First-principles data

crystal & symmetry & method & formation energy from the elements [eV/atom] \\
\hline
Ta$_2$TiN$_3$ & #189 & GGA-PBEsol & -1.4 \\
Sn$_4$Ni$_5$Zr$_4$ & #215 & r²SCAN & -0.6 \\
Fe$_2$YO$_5$ & #36 & r2SCAN+U & -2.2 \\
Cu$_5$NaAs$_2$S$_8$ & #6 & r²SCAN & -0.4 \\